Simulation summary

r²SCAN with semicore states gives an O atom (bonded to 4 In at 2.10 to 2.31 Å) (the lower in coupling of 2 such) in amorphous In₂O₃ (defect-free, quenched sample 5) (remark: such values missed their lab check; a learned potential made the glass) a quadrupole coupling C_Q of ¹⁷O of 2.43 MHz.
hybrid DFT (HSE06) gives an As dangling bond (backed by two Ga and one As) with added OH near the interface of Al2O3 on As-terminated GaAs(001) (1.2 Å into the GaAs from interface 2, the lower As-terminated (001) face of GaAs against Al2O3) (remark: one site in one model; the passivant also bonds to other atoms) a net spin moment (charge state 0) of 0.00 μB.
DFT (PBEsol) gives a (110)-stacked superlattice of perovskite-structured SrTiO₃ and CaTiO₃ (3 and 1 cation planes in turn, stress-free, space group Pnc2, pseudocubic axes a ≤ b) (remark: not checked against measurements; omits the quantum motion that keeps real SrTiO3 non-polar) a mean polar displacement of Ti along a of 0.000 Å, a mean polar displacement of Ti along b of 0.000 Å and a mean polar displacement of Ti along c of 0.111 Å.
rev-vdW-DF2 with HSE06 band edges gives a Hf-for-Ga substitution in tetragonal ordered Ga₀.₅Al₀.₅Sb in P4̄m2 (an ordered alloy, with the pure elements as reservoirs) (remark: not checked against measurements) a formation energy with Fermi level in mid gap of 1.45 eV and a most stable charge with Fermi level in mid gap of 1 e.
r²SCAN+rVV10//rev-vdW-DF2 gives AlH₂(CH₂CHCH₂) adsorbed on the (101̄1) facet of Ni₂Al₃ with Al as the terminating layer (remark: the same calculation in rev-vdW-DF2 missed its lab check) an adsorption energy (negative if bound) of -2.92 eV and a formation energy (against Al(s), CH4(g) and H2(g)) of 1.59 eV.
r²SCAN+rVV10 predicts that the reaction N-H* + Al(OMe)3 → N-Al(OMe)2* + MeOH (first ligand exchange) on β-Si3N4(0001) with 6.0 NH2 and 6.0 NH per nm² (1.50 nm² cell) (remark: this method missed its lab check on barriers; a higher saddle may lie on the way; a lower path may exist) has an activation barrier (from the adsorbed state) of 1.45 eV, a transition-state energy (relative to the separated reactants) of -0.69 eV and a reverse barrier (from the adsorbed products) of 0.71 eV.
hybrid DFT (HSE06) predicts that an interstitial Ar atom in monoclinic B4 C1 in Cm (remark: the guest may have taken a host atom's site) has a distance from the Ar atom to its nearest neighbour, C (charge +2) of 1.70 Å, a distance from the Ar atom to its nearest neighbour, C (charge 0) of 1.71 Å and a distance from the Ar atom to its nearest neighbour, C (charge -2) of 1.73 Å.
transition-state theory on HSE06-D3(BJ)//r²SCAN+rVV10 gives the ligand transfer F* + HCOOH → HCOO* + HF, which hands HCOO to a top Si atom (originally bonded to 3 O and 1 F) on F-covered amorphous SiO₂ (4.1 F atoms/nm²) (1.45 nm² cell) (remark: r2SCAN+rVV10 missed its lab check on barriers; one patch of a glass that a learned potential made; the surface is metastable, as it has a lower form) a log10 of the rate of crossing the barrier in s⁻¹ (from the gas at 1 Torr, per free site, 150 °C) of -6.1, a log10 of the rate of crossing the barrier in s⁻¹ (from the gas at 1 Torr, per free site, 250 °C) of -4.8, a log10 of the rate of crossing the barrier in s⁻¹ (from the gas at 1 Torr, per free site, 350 °C) of -3.9, a log10 of the rate constant of crossing the barrier in s⁻¹ (from the adsorbed state, 150 °C) of -0.8, a log10 of the rate constant of crossing the barrier in s⁻¹ (from the adsorbed state, 250 °C) of 1.5 and a log10 of the rate constant of crossing the barrier in s⁻¹ (from the adsorbed state, 350 °C) of 3.1.
DFT (r2SCAN) predicts that an O atom (bonded to 4 Zn; 3.16 Å from the defect) at an O vacancy (charge 0; the missing O was bonded to 4 Zn; nearest metals Zn at 1.6 Å, Zn at 1.7 Å, Zn at 1.8 Å, Zn at 2.0 Å and Zn at 3.4 Å) in amorphous In-Zn mixed oxide with a molar In-to-Zn ratio of 1:5 (remark: such values missed their lab check; a learned potential made the glass) has a quadrupole coupling C_Q of ¹⁷O of 1.64 MHz and a field-gradient asymmetry η of 0.38.
hybrid DFT (HSE06) gives the C-vacancy pair (C_B–v_N) in h-BN in P6₃/mmc (at the measured lattice, charge +1, spin 1/2, about C2v symmetry, nucleus: B with 2 N at 1.42 to 1.47 Å, 2.66 Å from the atom with the most spin, mean of 2 alike) (remark: in a test radical the isotropic part was over 25% off the all-electron value) a principal ¹¹B hyperfine value (smallest in size) of 101 MHz, a principal ¹¹B hyperfine value (middle in size) of 102 MHz, a principal ¹¹B hyperfine value (largest in size) of 127 MHz and a core-polarization part of the isotropic ¹¹B hyperfine coupling of -6.92 MHz.
LAK ΔSCF on r²SCAN geometries gives a Ga atom (neighbours O at 1.81, 1.82 and 1.85 Å; H at 1.65 Å; nearest metal In at 3.21 Å; 1.65 Å from the defect) at an O vacancy holding one H (charge +1; as H on metal; the missing O was bonded to 2 In and 1 Ga; nearest metals Ga at 1.9 Å, In at 2.1 Å, In at 2.7 Å, In at 3.3 Å and In at 3.5 Å) in amorphous In-Ga oxide (In:Ga = 2:1) (remark: not checked against measurements; a learned potential made the glass; without the cell's charged background, about 0.2 eV higher per unit of positive charge) a core-level Ga 2p binding-energy shift (relative to its element's mean in the defect-free film) of 0.06 eV.
RPBE gives diffusion of the pair of substitutional Zn and a vacancy on Al sites along the Σ3 (112)[1-10] symmetric tilt grain boundary in CsCl-type IrAl (remark: not checked against measurements) a migration barrier (along [1-10]) of 1.96 eV, a migration barrier (along [11-1]) of 2.73 eV, a migration barrier in the easiest direction minus the bulk's of -0.32 eV and a migration barrier in the easiest direction minus the bulk's, plus the segregation energy of 0.03 eV.
DFT (r2SCAN) predicts that the Y-Cu pair (Y_Hf–Cuᵢ) in monoclinic HfO₂ (charge -2, atom: Y with 7 O at 2.15 to 2.36 Å, part of the defect) has a Bader charge of Y (ground state) of 2.22 e.
DD-RSH-CAM predicts that a Cd-for-Li substitution in trigonal LiNbO₃ (remark: this method missed its lab check) has a transition level above valence band (+1/0) of 5.34 eV and a transition level below conduction band (+1/0) of 0.85 eV.
hybrid DFT (HSE06) predicts that the Hf-Y pair (Hf_La–Y_La) in hexagonal La₂O₃ (charge 0, spin 1/2, about C1 symmetry, nucleus: Y with 5 O at 2.22 to 2.43 Å, part of the defect, 3.58 Å from the atom with the most spin) (remark: the isotropic part lacks core polarization) has an isotropic ⁸⁹Y hyperfine coupling a of -0.31 MHz and an axial ⁸⁹Y hyperfine coupling b (A∥ = a + 2b) of -1.21 MHz.
r²SCAN+rVV10 gives a Cl atom (in ClMoO2; bonded to Mo) of the adsorbed product of the step Ge-H* + MoO2Cl2 → Ge-MoO2Cl* + HCl on Ge(111) surface with each outermost Ge atom capped by one H atom (coverage 0.80 per nm²) (remark: the product may have lower forms) a bond length Cl-Mo of 2.26 Å and a height above the adsorbate-free surface's top heavy atom of 3.5 Å.
HSE06+rVV10 on r²SCAN+rVV10 geometries gives 1T-ZrS₂ monolayer, free-standing, with one top-side S point vacancy and one Re atom (remark: not checked against measurements; a trap on the path costs more to leave) a barrier to pass through the sheet from where it lands (from above) of 1.28 eV and a barrier to pass through the sheet from where it lands (from below) of 2.24 eV.
hybrid DFT (HSE06) predicts that the Ga-F pair (Ga_Zr–Fᵢ) in monoclinic ZrO₂ (charge -1, spin 1/2, about C1 symmetry, nucleus: Zr with 8 O at 2.05 to 2.36 Å, 2.22 Å from the atom with the most spin) (remark: this charge is never the stable one) has a quadrupole coupling eQVzz/h of ⁹¹Zr of 23.7 MHz, a field-gradient asymmetry η of 0.64, a net spin on the atom (in its Voronoi cell) of -0.016 electrons, a net s spin on the atom (in its PAW sphere) of -0.003 electrons, a net p spin on the atom (in its PAW sphere) of -0.001 electrons and a net d spin on the atom (in its PAW sphere) of -0.012 electrons.
PBEsol on HSE06 geometries predicts that the Ti-H pair (Ti_Al–Hᵢ) in w-AlN (charge -2, spin 1, about Cs symmetry, nucleus: Ti with 1 H at 1.76 Å and 4 N at 2.11 to 2.19 Å, part of the defect and with the most spin) (remark: transition-metal guests' couplings missed their lab check; the orbital term is left out, and may be large) has an axial ⁴⁷Ti hyperfine coupling b (A∥ = a + 2b) of -1.68 MHz.
ωB97X-D3(BJ) gives the vapor-phase abstraction reaction of Ga(CH₃)₃ with bromine atoms producing Ga(CH₂)(CH₃)₂ and HBr a C-H distance (reacting bond in the first reactant) of 1.10 Å, a C-H Mayer bond order (reacting bond in the first reactant) of 0.95, a Hirshfeld charge on the Ga in the first reactant of 0.52 e and a Hirshfeld charge on the C at the reaction site in the first reactant of -0.29 e.
DFT (PBEsol) predicts that the hcp Ru(0001) / 4 atomic planes of hcp Ti(0001) / CsCl-type RuAl(110) junction (listed from the bottom up, matched at 12:10:6 surface cells, strained by up to 3.7%, each crystal's close-packed rows turned from the last one's by 27° then 21°) (remark: the same calculation in r2SCAN missed its lab check; an idealized interface) has a work of adhesion (between the lower Ru and the Ti) of 5.37 J/m² and a work of adhesion (between the Ti and the upper RuAl) of 4.74 J/m².
rev-vdW-DF2 predicts that Al(CH₃)₂Cl* + RuCl₂(CO)₃* → Al(CH₃)₂Cl₂* + RuCl(CO)₃* on RuAl(110) (Al/Ru termination) (remark: this method missed its lab check; a lower minimum lies just before the saddle; only an estimate, as no saddle converged; further bonds break past the saddle; the top lies below the separated reactants or products) has an activation barrier from the separately adsorbed reactants of -0.12 eV.
ωB97X-D3(BJ) gives the product complex of the gas-phase protolysis MnCp2 + HCl → MnCpCl + CpH (sextet) a Mn-C distance (bond that the reaction breaks) of 2.69 Å, a Mn-C Mayer bond order (bond that the reaction breaks) of 0.36, a H-Cl distance (bond that the reaction breaks) of 4.35 Å, a H-Cl Mayer bond order (bond that the reaction breaks) of 0.00, a Mn-Cl distance (bond that the reaction forms) of 2.25 Å and a Mn-Cl Mayer bond order (bond that the reaction forms) of 0.88.
hybrid DFT (HSE06) gives an O vacancy near the SiO₂/polar-Al₀.₂₅Ga₀.₇₅N interfaces (2.6 Å into the amorphous SiO2 from interface 1, the metal face, (0001), of Al0.25Ga0.75N against SiO2, at a site bonded to 2 Si) (remark: one site in one model; a metastable level; this method missed its lab check) a vertical level above valence band of Al0.25Ga0.75N (charge +1 to 0) of 2.80 eV, a relaxation energy after the vertical transition (charge +1 to 0) of 1.93 eV, a vertical level above valence band of Al0.25Ga0.75N (charge 0 to +1) of -0.27 eV, a relaxation energy after the vertical transition (charge 0 to +1) of 1.15 eV and a mass-weighted displacement ΔQ between the charge states (+1/0) of 3.3 amu^½ Å.
RPBE on r²SCAN geometries gives Au on Ta's site in amorphous Ta39Al14N47 (mean over sites) (remark: not checked against measurements; a learned potential made the glass) a substitution energy (against bulk Au and bulk Ta) of 2.29 eV.
hybrid DFT (HSE06) predicts that the vacancy-H pair (v_Ga–Hᵢ) in zinc-blende GaP (charge -1, spin 1/2, about Cs symmetry, nucleus: H with 1 P at 1.42 Å, part of the defect, 2.98 Å from the atom with the most spin) has an isotropic ¹H hyperfine coupling a of 0.95 MHz, an axial ¹H hyperfine coupling b (A∥ = a + 2b) of 2.49 MHz and a net spin on the atom (in its Voronoi cell) of 0.020 electrons.
DFT (r2SCAN) predicts that a Zn atom (neighbours O at 1.88, 1.96 and 2.02 Å; H at 1.68 Å; nearest metal Zn at 2.72 Å; 1.68 Å from the defect) at an O vacancy holding two H (charge +2; as one H on metal and a hydroxyl; the missing O was bonded to 1 In and 3 Zn; nearest metals Zn at 1.7 Å, In at 1.9 Å, Zn at 2.2 Å, Zn at 2.7 Å and In at 3.3 Å) in amorphous In-Zn mixed oxide with a molar In-to-Zn ratio of 1:2 (remark: not checked against measurements; a learned potential made the glass; without the cell's charged background, about 0.2 eV higher per unit of positive charge; with the core hole its sign may differ) has an initial-state Zn 1s binding-energy shift (relative to its element's mean in the defect-free film) of 1.08 eV and an initial-state Zn 1s binding-energy shift (relative to the same atom without the defect) of 0.94 eV.
TASK on r²SCAN geometries gives tungsten-doped rutile GeO₂ (P42/mnm), 2.08% Ge-site substitution, 7.5×10²⁰ cm⁻³ (periodic array of neutral dopants, at the undoped r2SCAN lattice, site symmetry mmm, no spin-orbit coupling) (remark: not checked against measurements; another form is close in energy, and other methods may prefer it; one dopant per cell can't show mixed charge states) a number of free carriers per dopant in the host's bands of 0.00.
DD-r²SCAN predicts that an As-for-O substitution in wurtzite ZnO (net spin 1 μB at charge +2 and 2 μB at charge +1, in a metastable form at charge +2) (remark: one charge is never the lowest (negative U); a lower electronic state was found; such values missed their lab check) has a relaxation energy (charge +2, from the geometry of charge +1) of 0.59 eV, a Huang Rhys factor (charge +2, from the geometry of charge +1) of 22, an effective phonon energy (charge +2, along the +2/+1 configuration coordinate) of 19 meV, a relaxation energy (charge +1, from the geometry of charge +2) of 0.70 eV, a Huang Rhys factor (charge +1, from the geometry of charge +2) of 24 and an effective phonon energy (charge +1, along the +2/+1 configuration coordinate) of 23 meV.
RPBE ΔSCF on r²SCAN+rVV10 geometries gives a Si atom (in C8H20N2Si; bonded to H and 2 N, and to 2 Mo of the surface) of reacted SiH2(NEt2)2 (split into C8H21N2Si (on Mo) and H (on Mo)) on bare (110)-oriented molybdenum surface (coverage 0.65 per nm²) (remark: not checked against measurements; other products may be lower) a core-level Si 2p3/2 binding-energy shift (relative to Si bonded to 2 H and 2 N in gaseous SiH2(NEt2)2, after adding the adsorbate-free surface's work function) of -1.00 eV.
a mean-field microkinetic model on optB88-vdW//rev-vdW-DF2 (worse than guessing on published processes) gives thermal ALD of RuSi on Ru/Si-terminated CsCl-type RuSi(110) from Ru(Me-amd)2(CO)2, then Si2H6 (doses: 10 Pa for 2 s then 100 Pa for 10 s, with 5 s purges, Me-amd: N,N'-dimethylacetamidinate) (remark: this model missed its lab check; growth from the precursor alone may be false; the model has no sink for the precursor's carbon, so any that stays limits growth; saturation is unsure, as dense layers rebuild the surface; no growth of RuSi, with solid Si3N4 favoured; that may be false, as this functional puts deposition too far uphill) a net Ru growth per cycle (300 °C) of 0.013 atoms/nm² and a net Si growth per cycle (300 °C) of 0.019 atoms/nm².
HSE06 on r²SCAN geometries predicts that a single Y interstitial in a-C:H with 36% H content (charge +1, Fermi level at mid-gap, mean over cells' lowest sites) (remark: not checked against measurements; the glass is a bond-switching model; the glass settled further in some cells) has a solution energy (against a free Y atom) of -3.99 eV.